DFT results

crystal, system, method, remark, result
amorphous InZnO_x (In/Zn = 2/1), "Zn atom (bonded to 5 O; 2.44 Å from the defect) at interstitial H (charge +1; as a hydroxyl; nearest metals Zn at 2.4 Å, Zn at 2.5 Å, Zn at 2.5 Å, In at 2.8 Å and Zn at 2.9 Å)", HSE06 on r²SCAN geometries, such values missed their lab check; a learned potential made the glass, ⁶⁷Zn C_Q 19.2 MHz
"freestanding Hf₀.₅Zr₀.₅O₂ membrane with (101) faces and 6 cation layers, derived from the tetragonal P42/nmc polymorph", "indexed on a 3.6 × 3.6 × 5.2 Å cell, Hf and Zr in alternate planes, with 2 H2O taken up on each face, doped with 2 Gd for Hf and 1 O vacancy per 45 Å² cell, dopants in the outermost cation layer at the face with the higher vacuum level before doping", r²SCAN+rVV10, not checked against measurements; sensitive to the arrangement of H, vacuum-level shift on doping at the face where the level was initially higher minus that at the face where it was initially lower -1.66 eV